Formula	Space group	System	Theory	Remark	Result
the aqueous cleavage of the Si-O bond of Si(OH)3-OSi(OH)3 (a cluster model of SiO2) by OH⁻ with N(CH3)4⁺	-	3 further explicit waters, etchant at 1 mol/L, its parts already together, associative path	ωB97M-V/C-PCM//B3LYP-D4	this method missed its lab check	maximum Gibbs energy rise from the reactants or any minimum to a later transition state at 25 °C 56.3 kJ mol⁻¹; log₁₀(k_TST/s⁻¹) per bond (25 °C, [preassociated etchant] = 1 M) 2.9
O_i near the a-Al2O3/a-InGa3Zn2O8 interface	-	6.4 Å into the amorphous InGa3Zn2O8 from interface 2, bonded to 1 O at charge +2, bonded to 1 Ga + 2 In + 1 Zn at charge -2, Fermi level at the VBM of amorphous InGa3Zn2O8, against O2 molecules	HSE06	one site in one model; the defect moves or rebonds away from this site; not checked against measurements	formation energy of the 0 charge state 0.91 eV; formation energy of the -1 charge state 3.14 eV; formation energy of the -2 charge state 4.17 eV
Al3Ni5	Cmmm	point defect V_{Al}, the 2b Al site, with the a axis shorter than b	r²SCAN + dilute-defect thermodynamics	not checked against measurements	effective E_f of the defect in stoichiometric material at low T 1.56 eV
amorphous InGaZnO4	-	Ga atom (neighbours O at 1.86, 1.87, 1.99 and 2.02 Å; H at 1.65 Å; nearest metal Zn at 2.93 Å; 1.65 Å from the defect) at an O vacancy holding one H (charge -1; as H on metal; the missing O was bonded to 3 In and 1 Ga; nearest metals Ga at 2.0 Å, Ga at 2.2 Å, In at 2.3 Å, In at 2.3 Å and In at 2.9 Å)	HSE06 ΔSCF on r²SCAN geometries	not checked against measurements; a learned potential made the glass; metals trap two of the electrons, and in HSE06 such forms are almost never as stable as charge +1; includes a lasting rearrangement of the glass; without the cell's charged background, about 0.2 eV higher per unit of positive charge	Ga 2p core-level shift (CLS) from the mean Ga binding energy in the pristine film -0.37 eV
zinc and tantalum co-doped zinc blende AlN, 25 at.% Zn and 12.5 at.% Ta on the cation sublattice	-	zero stress, one Al30Zn12Ta6N48 special quasirandom structure (SQS)	PBEsol	not checked against measurements	energy referenced to the wurtzite polymorph 57.0 meV per formula unit
B2 OsSi	-	-	RPBE	not checked against measurements	ρ₀ × λ, isotropic constant electron mean free path 15.3 ×10⁻¹⁶ Ω m²
elementary step CH3NCH2* + * → CH3N* + CH2* on Al-terminated Al3Ta(110)	-	-	harmonic transition-state theory on RPBE//rev-vdW-DF2	-	log10(kf/s⁻¹) at 200 °C 4.3; log10(kf/s⁻¹) at 300 °C 6.1; log10(kf/s⁻¹) at 400 °C 7.3; log₁₀(k_−1/s⁻¹), reverse step, per site with θ = 1 for each reacting adsorbate, T = 300 °C -1.0; common logarithm of the reaction probability per molecule striking the surface from the gas at 300 °C -6.6
electron-impact ion-pair formation from gas-phase CoCl3 giving CoCl2⁺ and Cl⁻	-	-	CCSD(T)//ωB97X-D3(BJ)	not checked against measurements	minimum energy thermochemically required for the reaction at 0 K 8.91 eV
α-quartz O2Si	P3221	nearest-neighbor C_{Si}–O_{i} pair, charge -1, spin 1/2, about C1 symmetry, nucleus: O with 2 Si at 1.58 to 1.71 Å, 2.34 Å from the atom with the most spin	HSE06	this charge is never the stable one	a_iso(¹⁷O) -16.5 MHz; ¹⁷O anisotropic HFCC A_aniso (A∥ = A_iso + 2A_aniso) -7.00 MHz; e²qQ/h for ¹⁷O -5.41 MHz; asymmetry parameter of the electric-field-gradient (EFG) tensor 0.08; net spin within the atom's Voronoi cell 0.036 electrons; Ns↑ − Ns↓ in the atom's PAW sphere 0.002 electrons
layer of adsorbed CH3O on Mo/Si-terminated tetragonal MoSi2(110)	-	cell cross-section 1.25 nm^2	rev-vdW-DF2	not checked against measurements	adlayer energy of formation normalized per adsorbate, 0.8 adsorbates per nm², reference gases CH4, H2O and H2 0.20 eV; adlayer energy of formation normalized per adsorbate, 2.4 adsorbates per nm², reference gases CH4, H2O and H2 0.23 eV; adlayer energy of formation normalized per adsorbate, 4.0 adsorbates per nm², reference gases CH4, H2O and H2 0.28 eV; adlayer energy of formation normalized per adsorbate, 5.6 adsorbates per nm², reference gases CH4, H2O and H2 0.33 eV; adlayer energy of formation normalized per adsorbate, 6.4 adsorbates per nm², reference gases CH4, H2O and H2 0.37 eV; adlayer energy of formation normalized per adsorbate, 7.2 adsorbates per nm², reference gases CH4, H2O and H2 0.40 eV
CW2	P-31m	Mo diffusing by the vacancy mechanism, replacing tungsten, paired with a vacancy on the W sublattice, rich limits from elemental solids or vacancy formation energy falling to zero, secondary compounds ignored	RPBE on r²SCAN geometries	the same calculation in r2SCAN missed its lab check; diffusion in real samples may be far faster	activation energy of diffusion with equilibrium vacancies, W-rich 4.09 eV; activation energy of diffusion with equilibrium vacancies, C-rich 4.04 eV
(110) surface of CuAl2 (θ) with one Si atom per periodic cell adsorbed on its terminating Al plane	-	cut with its top layer 1.35 Å above the next (Al) layer, termination variant 1, 163 Å² surface cell	PBEsol + Boltzmann transport	the same calculation in r2SCAN missed its lab check on pure metals	non-specularity 1 − p of electron scattering (0 if specular) 0.553; excess resistivity × film thickness per surface, thick-film limit, mean over current directions 6.91 μΩ cm nm; resistivity size-effect coefficient per surface, Δρ × t, thick-film limit, transport along [001] 6.47 μΩ cm nm; resistivity size-effect coefficient per surface, Δρ × t, thick-film limit, transport along [1-10] 7.34 μΩ cm nm; diffuse electron scattering cross section per defect 28.8 Å²; Δ(ρt) relative to the clean surface, per defect per nm² 3.59 μΩ cm nm
H-passivated Si(100)-2×1 with each dimer atom bonded to one H	-	reaction Si-H* + MoCl5 → Si-MoCl4* + HCl at a full inhibitor layer of butylphosphonic acid (bound by BuPO3H2 + H* → PC4H10O3* + H2; 5.1 per nm²), less one molecule per cell,, simulation cell cross-section 1.18 nm²	rev-vdW-DF2//r²SCAN+rVV10	not checked against measurements; a higher saddle may lie on the way; an unconfirmed saddle	TS energy relative to separated reactants 2.37 eV; activation barrier from the adsorbed state 3.01 eV; increase in TS energy caused by the inhibitor, relative to the uninhibited surface, each at its best site 2.35 eV
clean (110) facet of W	-	reaction MoOCl4 → MoOCl3* + Cl* at a full inhibitor layer of 3-hexyne (bound by hexyne → C6H9* + ½ H2; 3.4 per nm²), simulation cell cross-section 1.48 nm²	optB88-vdW//r²SCAN+rVV10	not checked against measurements; its electronic state is in doubt; the adsorbed precursor is ionized, so this holds only at about one per cell	activation barrier from the adsorbed state 1.28 eV
3C-SiC:Al (F-43m, [Al] = 3.0×10²¹ cm⁻³, 6.25% of Si sites)	-	neutral dopants arranged periodically, fixed undoped r2SCAN cell, without spin-orbit interaction	r2SCAN	not checked against measurements	penetration of the Fermi level into the valence band of the impurity-free host with as many holes in a uniform negative background 0.261 eV
bare TiN(100)	-	reaction Ru(chd)(CO)3 → Ru(chd)(CO)2* + CO* (Ru(chd)(CO)3 = tricarbonyl(1,3-cyclohexadiene)ruthenium) at a full inhibitor layer of pyridine (bound by pyridine → C5H4N* + ½ H2; 4.5 per nm²), less one molecule per cell,, 1.78 nm² cell, gas at 10 Pa	transition-state theory on optB88-vdW//r²SCAN+rVV10	not checked against measurements; the product can fall back, so it assumes a further step that takes 1 s; with estimated vibrations	base-10 logarithm of the per-site net rate in s⁻¹ at 150 °C, assuming no competing reactions -15.5; base-10 logarithm of the per-site net rate in s⁻¹ at 250 °C, assuming no competing reactions -15.5; base-10 logarithm of the per-site net rate in s⁻¹ at 350 °C, assuming no competing reactions -15.4